Relaxed structures from a DFT study of Si on P's site at the In core of the perfect 60° dislocation in InP (F-43m)

They can include metastable forms and reference structures, such as a clean host or a free molecule. Learned potentials proposed many of the starting structures, and made any amorphous part.

The defect in the dipole's cell (In288P287Si, charge -1), relaxed in r2SCAN:
576
Lattice="19.6787 -20.5315 -0.9592 23.5939 20.5315 0.4259 0 0 16.707" pbc="T T T"
P 25.734 -0.469 -0.31
P 23.931 -3.847 -0.054
In 19.05 -2.975 -0.063
P 16.71 -3.882 0.042
In 26.342 -2.982 -0.044
P 21.711 -7.257 0.126
P 29.092 -7.184 0.143
In 24.116 -6.406 0.095
P 31.577 -3.556 0.115
P 21.522 -17.534 0.208
In 23.978 -16.658 0.202
P 24.141 -14.09 0.223
In 26.586 -13.255 0.23
P 26.645 -10.668 0.194
In 21.779 -9.817 0.201
In 29.08 -9.796 0.219
In 16.906 -6.421 0.209
In 31.519 -6.209 0.2
P 11.418 -0.636 0.242
In 16.812 -16.683 0.269
P 16.955 -14.128 0.334
In 19.347 -13.243 0.262
P 19.381 -10.686 0.261
In 14.623 -9.852 0.396
P 14.552 -7.322 0.408
In 34.209 -2.864 0.415
P 12.248 -10.72 0.531
In 12.06 -3.09 0.455
In 9.824 -6.625 0.64
P 42.143 -0.465 0.578
In 37.464 0.441 0.619
P 34.997 -0.394 0.708
P 7.41 -7.342 0.763
P 9.801 -4.136 0.801
P 38.011 2.96 0.762
In 5.356 -2.937 0.93
Si 31.12 3.009 0.858
In 33.431 4.011 0.89
In 35.856 7.292 0.883
P 33.458 6.535 0.989
P 6.039 -0.45 1.14
In 1.32 0.466 1.102
In 31.017 10.67 1.1
In 8.571 0.383 1.166
P 9.214 2.898 1.195
In 28.671 7.33 1.173
P 28.619 9.861 1.202
In 11.794 3.608 1.281
P 11.773 6.256 1.258
P 26.31 6.419 1.302
In 14.187 7.214 1.323
P 14.207 9.83 1.261
P 21.484 9.812 1.341
In 16.644 10.676 1.326
In 23.884 10.691 1.305
P 23.949 13.249 1.343
P 16.724 13.26 1.329
In 26.345 14.147 1.294
P 16.851 2.954 1.448
In 26.446 3.87 1.358
P 19.112 6.39 1.385
In 21.518 7.25 1.37
In 19.171 14.097 1.366
P 19.401 16.659 1.433
P 26.543 16.698 1.392
In 21.858 17.548 1.435
P 14.919 -0.558 1.473
P 24.096 2.962 1.475
In 19.258 3.823 1.478
In 17.259 0.403 1.638
P 22.147 -0.465 1.738
In 24.509 0.43 1.74
P 29.27 -0.469 1.779
P 20.279 -3.852 2.046
In 22.661 -2.989 2.009
In 31.4 0.781 2.035
P 27.663 -3.825 2.079
In 15.497 -3.01 2.112
In 30.104 -2.912 2.145
P 25.366 -7.253 2.196
In 20.486 -6.402 2.209
In 27.787 -6.393 2.215
P 17.946 -17.57 2.347
In 20.361 -16.661 2.303
P 20.527 -14.103 2.345
In 22.942 -13.235 2.313
P 22.99 -10.67 2.291
P 30.278 -10.72 2.321
In 25.41 -9.824 2.276
P 18.108 -7.279 2.297
P 32.729 -7.156 2.312
In 15.803 -13.242 2.433
In 18.188 -9.827 2.353
P 15.808 -10.702 2.472
In 13.357 -6.49 2.51
In 35.202 -6.382 2.455
P 13.219 -3.968 2.521
P 35.394 -3.806 2.505
In 11.041 -9.928 2.633
In 37.91 -2.986 2.567
P 11.012 -7.416 2.71
P 38.579 -0.484 2.691
In 41.024 0.432 2.674
In 6.285 -6.45 2.869
In 8.773 -3.181 2.918
In 34.021 0.67 2.86
In 36.941 3.908 2.866
P 6.372 -3.913 2.999
P 34.558 3.153 2.988
In 29.958 3.917 3.008
P 37.014 6.438 2.957
In 32.248 7.334 3.077
P 2.447 -0.429 3.188
In 4.917 0.461 3.223
P 5.482 2.992 3.249
P 29.875 6.461 3.217
P 32.214 9.856 3.168
P 9.522 -0.737 3.285
In 7.991 3.797 3.278
P 8.106 6.383 3.283
In 10.57 7.19 3.333
In 27.448 10.717 3.3
In 13.004 10.752 3.334
In 13.555 0.255 3.437
P 13.135 2.839 3.392
P 15.449 6.371 3.428
In 25.115 7.275 3.392
P 17.86 9.812 3.42
P 25.067 9.828 3.385
In 20.281 10.667 3.43
P 27.48 13.257 3.369
In 22.779 14.114 3.439
P 27.639 3.004 3.457
In 15.55 3.783 3.504
P 22.732 6.396 3.462
In 17.872 7.235 3.463
P 20.361 13.233 3.452
P 23.007 16.671 3.516
In 25.429 17.588 3.491
P 20.509 2.967 3.586
In 22.891 3.839 3.551
P 18.536 -0.459 3.772
In 20.908 0.424 3.792
In 28.052 0.496 3.808
P 25.736 -0.479 3.862
P 23.927 -3.852 4.123
In 19.049 -2.976 4.114
In 26.339 -2.992 4.131
P 16.709 -3.884 4.219
P 21.709 -7.259 4.304
P 29.09 -7.189 4.321
In 24.114 -6.41 4.273
P 31.577 -3.568 4.288
P 21.523 -17.534 4.385
In 16.814 -16.683 4.444
In 23.979 -16.659 4.38
P 24.141 -14.091 4.401
In 26.586 -13.256 4.408
In 19.346 -13.244 4.439
P 19.379 -10.687 4.438
P 26.644 -10.67 4.372
In 21.777 -9.819 4.378
In 29.079 -9.8 4.398
In 16.905 -6.423 4.385
In 31.518 -6.218 4.38
P 11.418 -0.637 4.418
P 16.953 -14.128 4.511
In 14.619 -9.855 4.571
P 14.55 -7.325 4.585
In 12.059 -3.091 4.631
In 34.213 -2.884 4.589
P 12.242 -10.721 4.707
In 9.823 -6.627 4.815
P 42.146 -0.465 4.758
In 37.493 0.435 4.791
P 7.409 -7.346 4.937
P 35.039 -0.424 4.879
P 38.015 2.956 4.94
P 9.801 -4.137 4.977
In 5.355 -2.937 5.106
In 33.436 4.052 5.088
In 35.851 7.292 5.057
P 31.066 3.195 5.205
P 33.436 6.562 5.163
P 6.039 -0.45 5.317
In 8.57 0.383 5.342
In 1.322 0.465 5.28
In 28.679 7.312 5.304
In 31.016 10.666 5.269
P 9.213 2.898 5.371
P 11.773 6.256 5.435
P 14.206 9.83 5.438
P 28.622 9.847 5.365
In 11.793 3.608 5.457
In 26.446 3.871 5.529
P 26.314 6.418 5.474
In 14.186 7.213 5.5
In 21.518 7.251 5.547
P 21.483 9.813 5.518
In 16.643 10.676 5.503
In 23.883 10.691 5.479
P 23.949 13.249 5.519
P 16.724 13.259 5.506
In 19.171 14.096 5.543
In 26.345 14.148 5.469
P 16.851 2.955 5.625
P 19.112 6.39 5.561
P 19.401 16.658 5.611
P 26.542 16.698 5.568
In 21.859 17.548 5.613
P 14.92 -0.557 5.651
P 24.1 2.958 5.652
In 19.259 3.824 5.655
In 17.26 0.404 5.818
P 22.155 -0.463 5.917
P 29.319 -0.408 5.93
In 24.52 0.427 5.916
In 31.437 0.874 6.13
P 20.279 -3.851 6.224
In 22.661 -2.989 6.186
P 27.679 -3.799 6.256
In 15.498 -3.008 6.289
In 30.12 -2.877 6.31
P 25.375 -7.242 6.373
In 20.486 -6.402 6.386
In 27.797 -6.374 6.391
P 17.947 -17.571 6.523
In 20.363 -16.661 6.48
P 20.528 -14.102 6.521
In 22.943 -13.232 6.49
P 22.993 -10.666 6.468
P 30.278 -10.721 6.5
In 18.187 -9.826 6.53
In 25.414 -9.816 6.452
P 18.108 -7.278 6.474
P 32.729 -7.158 6.491
In 15.802 -13.241 6.609
P 15.807 -10.701 6.649
In 35.203 -6.387 6.634
In 13.36 -6.486 6.687
P 13.22 -3.965 6.698
P 35.394 -3.812 6.687
In 37.91 -2.99 6.745
In 11.048 -9.918 6.812
P 11.014 -7.409 6.886
P 38.582 -0.488 6.875
In 41.027 0.431 6.855
In 6.285 -6.45 7.043
In 34.043 0.671 6.984
In 36.943 3.914 7.035
In 8.773 -3.181 7.094
P 37.012 6.442 7.132
P 6.372 -3.914 7.175
P 34.552 3.158 7.161
In 29.915 4.043 7.31
In 32.259 7.363 7.269
P 32.217 9.879 7.347
P 2.448 -0.429 7.366
In 4.918 0.461 7.401
P 5.484 2.992 7.426
P 29.865 6.553 7.408
P 9.521 -0.737 7.461
In 7.992 3.797 7.455
P 8.107 6.383 7.46
In 10.57 7.189 7.511
In 27.451 10.711 7.464
In 13.004 10.75 7.513
P 27.481 13.253 7.54
In 13.554 0.256 7.613
P 13.133 2.84 7.568
P 27.641 3.014 7.631
P 15.448 6.372 7.605
P 22.734 6.396 7.637
In 17.871 7.236 7.639
In 25.118 7.277 7.565
P 17.859 9.812 7.597
P 25.067 9.828 7.559
In 20.28 10.668 7.606
P 20.361 13.233 7.628
In 22.778 14.114 7.615
In 15.548 3.784 7.68
In 22.892 3.84 7.725
P 23.008 16.67 7.693
In 25.429 17.589 7.667
P 20.51 2.968 7.762
P 18.542 -0.456 7.949
P 25.768 -0.461 8.037
In 20.916 0.426 7.97
In 28.092 0.51 7.985
P 23.935 -3.842 8.3
In 19.051 -2.974 8.292
In 26.347 -2.98 8.309
In 24.119 -6.402 8.449
P 16.71 -3.882 8.396
P 26.646 -10.666 8.548
P 21.713 -7.254 8.48
P 29.092 -7.183 8.498
P 31.576 -3.557 8.461
P 21.528 -17.535 8.56
In 16.811 -16.683 8.616
In 23.982 -16.658 8.556
P 24.143 -14.089 8.577
In 26.587 -13.254 8.584
In 19.346 -13.242 8.614
P 19.381 -10.685 8.614
In 21.779 -9.815 8.555
In 29.08 -9.795 8.574
In 16.906 -6.421 8.562
In 31.518 -6.211 8.555
P 11.417 -0.635 8.594
P 16.953 -14.128 8.687
In 14.622 -9.853 8.749
P 14.551 -7.323 8.762
In 12.06 -3.089 8.808
In 34.208 -2.881 8.765
P 12.244 -10.718 8.885
P 42.147 -0.467 8.938
In 9.825 -6.623 8.993
P 35.004 -0.408 9.04
In 37.474 0.436 8.962
P 7.41 -7.337 9.115
P 38.007 2.957 9.11
P 9.801 -4.134 9.154
In 35.855 7.295 9.237
In 5.356 -2.938 9.282
In 33.448 4.056 9.274
P 33.439 6.565 9.345
P 31.088 3.177 9.384
P 6.04 -0.45 9.494
In 8.571 0.383 9.519
In 1.323 0.465 9.459
P 9.214 2.898 9.549
In 28.662 7.351 9.509
P 28.617 9.876 9.549
In 31.017 10.677 9.452
In 11.794 3.608 9.635
P 11.773 6.257 9.613
P 14.207 9.83 9.617
In 26.345 14.148 9.64
In 26.446 3.878 9.713
P 19.111 6.391 9.736
P 26.309 6.425 9.653
In 14.187 7.214 9.678
In 21.516 7.252 9.72
P 21.484 9.815 9.693
In 16.644 10.675 9.682
In 23.883 10.692 9.653
P 23.95 13.25 9.695
P 16.725 13.257 9.685
In 19.172 14.094 9.721
P 26.543 16.698 9.743
P 14.919 -0.557 9.826
P 16.848 2.955 9.799
P 24.102 2.962 9.827
In 19.254 3.825 9.827
P 19.402 16.656 9.789
In 21.859 17.546 9.79
In 17.259 0.404 9.992
P 22.172 -0.456 10.093
P 29.32 -0.399 10.128
In 24.542 0.433 10.096
P 20.284 -3.846 10.4
P 27.683 -3.791 10.434
In 22.667 -2.983 10.364
In 31.427 0.881 10.411
P 25.377 -7.237 10.549
In 15.498 -3.007 10.466
In 30.126 -2.871 10.492
P 22.995 -10.663 10.644
In 25.416 -9.811 10.629
In 20.49 -6.397 10.563
In 27.799 -6.368 10.569
P 17.952 -17.572 10.689
In 20.367 -16.659 10.652
P 20.53 -14.1 10.696
In 22.945 -13.23 10.665
P 30.278 -10.718 10.676
In 18.191 -9.822 10.707
P 18.112 -7.275 10.65
P 32.728 -7.151 10.669
In 15.807 -13.237 10.787
P 15.81 -10.698 10.826
In 35.202 -6.382 10.81
In 13.361 -6.484 10.864
P 13.22 -3.963 10.875
P 35.391 -3.806 10.862
In 37.908 -2.989 10.92
In 11.049 -9.916 10.991
P 38.566 -0.484 11.047
In 41.017 0.432 11.029
P 11.015 -7.407 11.064
In 6.286 -6.447 11.223
In 34.053 0.69 11.17
In 36.955 3.919 11.214
In 8.774 -3.179 11.271
P 34.565 3.17 11.342
P 37.017 6.447 11.311
P 6.372 -3.911 11.352
P 2.449 -0.43 11.544
In 29.918 4.048 11.481
In 32.26 7.366 11.454
P 32.218 9.881 11.525
P 9.523 -0.736 11.639
In 4.918 0.461 11.578
P 5.483 2.992 11.604
In 7.992 3.798 11.633
P 8.106 6.384 11.637
P 29.865 6.558 11.584
In 27.442 10.73 11.647
P 13.135 2.84 11.746
In 10.57 7.192 11.688
In 25.109 7.282 11.743
P 25.064 9.833 11.736
In 13.004 10.755 11.69
P 27.479 13.267 11.719
In 13.555 0.256 11.79
P 27.642 3.022 11.81
P 15.449 6.372 11.782
P 22.728 6.398 11.811
In 17.873 7.236 11.817
P 17.861 9.812 11.775
In 20.282 10.667 11.784
P 20.363 13.233 11.806
In 22.781 14.113 11.793
In 25.431 17.586 11.845
P 20.501 2.967 11.933
In 15.549 3.784 11.857
In 22.879 3.843 11.894
P 23.008 16.67 11.871
P 18.54 -0.457 12.122
In 20.914 0.426 12.14
P 25.786 -0.45 12.224
In 28.115 0.526 12.204
P 23.94 -3.837 12.477
In 19.051 -2.974 12.468
In 26.352 -2.97 12.49
In 24.122 -6.397 12.627
P 16.71 -3.882 12.572
P 31.573 -3.55 12.645
P 21.521 -17.533 12.738
In 23.978 -16.657 12.733
P 26.646 -10.665 12.725
In 21.782 -9.811 12.731
P 21.717 -7.251 12.657
P 29.092 -7.179 12.675
In 16.907 -6.42 12.738
In 31.516 -6.204 12.734
In 16.83 -16.681 12.786
P 24.142 -14.089 12.754
In 26.587 -13.253 12.761
In 19.351 -13.239 12.79
P 19.385 -10.682 12.791
In 29.08 -9.793 12.751
P 11.418 -0.635 12.772
P 16.959 -14.125 12.862
In 14.622 -9.852 12.926
P 14.552 -7.321 12.938
In 34.202 -2.877 12.942
In 12.06 -3.088 12.985
P 12.246 -10.717 13.062
P 42.139 -0.464 13.113
In 37.467 0.436 13.143
In 9.825 -6.622 13.171
P 34.996 -0.408 13.22
P 7.411 -7.338 13.294
P 9.801 -4.133 13.331
P 38.034 2.952 13.274
In 35.856 7.296 13.416
In 5.356 -2.937 13.461
P 31.086 3.174 13.535
In 33.441 4.053 13.46
P 33.442 6.565 13.525
In 1.318 0.466 13.634
In 31.018 10.675 13.634
P 6.041 -0.45 13.671
In 8.573 0.383 13.697
P 9.214 2.898 13.725
In 28.654 7.362 13.683
P 28.613 9.886 13.722
In 11.794 3.608 13.811
P 11.774 6.257 13.788
P 26.303 6.429 13.827
P 14.207 9.831 13.792
In 23.885 10.691 13.835
In 26.346 14.148 13.825
In 26.416 3.882 13.881
P 19.112 6.39 13.915
In 14.188 7.214 13.854
In 21.518 7.25 13.901
P 21.485 9.813 13.872
In 16.645 10.678 13.858
P 23.95 13.249 13.874
P 16.724 13.261 13.861
In 19.172 14.097 13.897
P 26.544 16.698 13.923
P 14.92 -0.557 14.003
P 16.851 2.955 13.977
P 24.077 2.96 13.993
In 19.258 3.824 14.007
P 19.4 16.659 13.965
In 21.858 17.548 13.967
In 17.26 0.404 14.168
P 22.158 -0.461 14.264
P 29.364 -0.353 14.346
In 24.522 0.433 14.265
In 22.664 -2.986 14.539
P 20.282 -3.848 14.576
P 27.693 -3.777 14.612
In 15.499 -3.007 14.642
P 25.381 -7.233 14.727
In 20.489 -6.398 14.739
In 27.803 -6.357 14.746
In 30.133 -2.835 14.678
In 20.36 -16.659 14.833
In 22.944 -13.229 14.843
P 22.997 -10.662 14.821
In 25.418 -9.809 14.806
P 18.112 -7.274 14.827
P 32.729 -7.153 14.842
P 17.943 -17.569 14.876
P 20.529 -14.1 14.874
P 30.279 -10.719 14.851
In 18.193 -9.821 14.883
In 31.382 1.029 14.908
In 15.814 -13.231 14.962
P 15.814 -10.693 15.002
In 13.36 -6.486 15.041
In 35.201 -6.378 14.987
P 35.388 -3.801 15.04
P 13.22 -3.964 15.052
In 37.905 -2.985 15.098
In 11.047 -9.919 15.168
P 11.015 -7.409 15.241
P 38.561 -0.48 15.228
In 41.013 0.435 15.206
In 34.068 0.703 15.349
In 6.285 -6.449 15.401
In 8.773 -3.18 15.449
In 36.994 3.927 15.373
P 6.372 -3.913 15.53
P 34.623 3.175 15.493
P 37.028 6.453 15.485
In 29.884 4.069 15.62
In 32.26 7.351 15.64
P 2.448 -0.429 15.718
P 32.219 9.871 15.704
P 9.523 -0.737 15.816
In 4.917 0.461 15.754
P 5.482 2.992 15.779
In 7.991 3.797 15.808
P 8.106 6.384 15.813
P 29.853 6.576 15.752
In 27.448 10.717 15.835
P 13.135 2.84 15.922
In 10.57 7.191 15.864
In 25.115 7.278 15.927
P 25.066 9.829 15.916
In 13.004 10.754 15.865
P 27.481 13.257 15.9
In 13.555 0.255 15.967
P 27.605 3.018 15.962
In 15.55 3.783 16.034
P 15.449 6.371 15.958
P 22.732 6.396 15.992
In 17.873 7.235 15.994
P 17.86 9.812 15.951
In 20.282 10.667 15.961
P 20.362 13.233 15.982
In 22.78 14.113 15.97
P 23.008 16.67 16.047
In 25.43 17.588 16.022
P 20.507 2.967 16.115
In 22.889 3.84 16.08
P 18.538 -0.458 16.299
In 20.911 0.425 16.317
In 28.051 0.508 16.359
